First-principles data

Crystal  Case  Method  Remark  Angle of the motion from the c axis (for the defect's Al) [degrees]
wurtzite gallium nitride  nearest-neighbor B_Ga–Al_Ga pair, charge +1, Cs symmetry, local vibrational mode: the 10th highest of 10 found about its light atoms, in a phonon gap  r2SCAN meta-GGA  further local modes may be missing  51